With HISS, we obtain for the (11-20) La2FePdO6 surface in No. 148 (5.6 Å thick) (remark: not the ground state) a CBM depth below vacuum of 4.99 eV.
Calculations on a sheet of Hf3TiS5Se3 with HISS yield an ionization potential (IP) of 6.59 eV.
Calculations on a Co substitutional on Ni (Co_Ni) in Rh7Ni2 in No. 162 (1 of 6 replaced) with GGA-PBEsol yield an energy of substitution of -0.01 eV.
Calculations on La3YBi2Sb2 in No. 65 with BLYP yield an electronic DOS in a window of about ±0.4 eV centered on the Fermi energy of 0.169 states/eV per atom.
Calculations on the (110) Ti4AuIn3 surface in No. 123 (8.3 Å thick) with HISS yield a calculated band-gap energy of 0.00 eV.
Calculations on Co4PtNi4 in No. 139 with r2SCAN+rVV10 yield an electronic DOS in a window of about ±0.4 eV centered on the Fermi energy of 0.866 states/eV per atom, a spin polarization near E_F of -67.25 % and a highest spin moment of any atom of 2.025 μ_B.
Calculations on Ti3SnN in Cmcm with GGA-PBEsol yield an electronic DOS in a window of about ±0.4 eV centered on the Fermi energy of 0.622 states/eV per atom.
With mBEEF, we obtain for a neutral Zr-on-Ni antisite in ScZrNi2 in Fm-3m (32-atom cell, from the pure elements) (remark: doubtful: it includes the strain energy of another functional's geometry) an energy of formation of 2.83 eV.